First-principles data

Crystal, Symmetry, Theory, Result
ScWO4, "Cmmm, #65", Boltzmann equation in r²SCAN+U, "share of the lattice thermal conductivity that is tunnelling between modes at 300 K by the Boltzmann equation in r2SCAN+U 1.63 %; mean width of the phonons, as a share of their frequency, at 300 K by the Boltzmann equation in r2SCAN+U 1.62 %"
Co3Mn5O16, "Cm, #8", Boltzmann equation in r²SCAN+U, "share of the lattice thermal conductivity that is tunnelling between modes at 300 K by the Boltzmann equation in r2SCAN+U 0.72 %; mean width of the phonons, as a share of their frequency, at 300 K by the Boltzmann equation in r2SCAN+U 0.44 %"
CuGeO3, "R-3, #148", Boltzmann equation in r²SCAN+U, "share of the lattice thermal conductivity that is tunnelling between modes at 300 K by the Boltzmann equation in r2SCAN+U 13.49 %; mean width of the phonons, as a share of their frequency, in r2SCAN+U at 300 K 1.7 %"
monoclinic TiO, -, Boltzmann equation in r²SCAN+U, "share of the lattice thermal conductivity that is tunnelling between modes at 300 K by the Boltzmann equation in r2SCAN+U 1.00 %; mean width of the phonons, as a share of their frequency, at 300 K by the Boltzmann equation in r2SCAN+U 0.70 %"
triclinic BiNiO3, -, Boltzmann equation in r²SCAN+U, "share of the lattice thermal conductivity that is tunnelling between modes at 300 K by the Boltzmann equation in r2SCAN+U 12.27 %; mean width of the phonons, as a share of their frequency, at 300 K by the Boltzmann equation in r2SCAN+U 2.79 %"
CoGeO3, "C2/c, #15", Boltzmann equation in r²SCAN+U, "share of the lattice thermal conductivity that is tunnelling between modes at 300 K by the Boltzmann equation in r2SCAN+U 4.84 %; mean width of the phonons, as a share of their frequency, in r2SCAN+U at 300 K 1.5 %"
Cu2ScO4, "C2/c, #15", Boltzmann equation in r²SCAN+U, "share of the lattice thermal conductivity that is tunnelling between modes at 300 K by the Boltzmann equation in r2SCAN+U 2.90 %; mean width of the phonons, as a share of their frequency, at 300 K by the Boltzmann equation in r2SCAN+U 1.06 %"
KCuO2, P4/mbm, Boltzmann equation in r²SCAN+U, "share of the lattice thermal conductivity that is tunnelling between modes at 300 K by the Boltzmann equation in r2SCAN+U 2.32 %; ratio of the lattice thermal conductivity in r2SCAN+U at 300 K in the best direction to that in the worst 9.9; lattice thermal conductivity in r2SCAN+U at 300 K in the worst direction 3.15 W/(m K); mean width of the phonons, as a share of their frequency, in r2SCAN+U at 300 K 3.0 %; mean lattice thermal conductivity at 300 K by the Boltzmann equation in r2SCAN+U 12.46 W/(m K)"